Simulation summary

Calculations on a free-standing 0.71 nm thick (110) film of Al2Cu (I4/mcm) (slab of 7 atomic planes cleaved to leave Al 0.77 Å above the underlying Cu plane on each face, conduction along [1-1-1] at 300 K) with DFT-r2SCAN (remark: not checked against measurements) yield a Sharvin conductance per unit width of 9.53 G₀/nm, a Sharvin conductance per unit cross section GSh/A of 1.05 ×10¹⁵ S/m², a (G_bal/A)/(G_bal/A)_bulk of 1.09 and a σ/σ_bulk (same constant τ) of 1.01.
With RPBE on rescaled r2SCAN geometries, we obtain for a free-standing 1.55 nm thick (111) film of NiSi2 (Fm-3m) (15 atomic layers, both faces Si-terminated and cut 0.78 Å above the next Ni layer, 300 K, current along [10-1]) (remark: not checked against measurements) a ballistic Landauer conductance per unit width at μ − EF = -0.2 eV of 8.49 G₀/nm, a ballistic Landauer conductance per unit width at μ − EF = -0.1 eV of 9.45 G₀/nm, a ballistic Landauer conductance per unit width at μ − EF = +0.1 eV of 10.6 G₀/nm and a ballistic Landauer conductance per unit width at μ − EF = +0.2 eV of 10.8 G₀/nm.
With PBEsol on rescaled r2SCAN geometries, we obtain for a free-standing 3 nm thick (100) film of Mo (Im-3m) (number of atomic layers: 19, T: 300 K, transport axis: [011]) (remark: not checked against measurements) a Sharvin conductance per unit width of 30.5 G₀/nm, a Sharvin conductance per unit cross section GSh/A of 0.795 ×10¹⁵ S/m², a (G_bal/A)/(G_bal/A)_bulk of 0.644 and a σ/σ_bulk (same constant τ) of 0.404.
With DFT-PBEsol, we obtain for a free-standing 0.42 nm thick (100) film of AlCo (Pm-3m) (conduction along [010] at 300 K, 3 layers of atoms, each face ending in aluminum) (remark: not checked against measurements) a Sharvin conductance per unit width of 5.30 G₀/nm, a Sharvin conductance per unit cross section GSh/A of 0.969 ×10¹⁵ S/m², a (G_bal/A)/(G_bal/A)_bulk of 1.99, a σ/σ_bulk (same constant τ) of 2.06 and a ratio of majority-spin to total ballistic conductance of 60 %.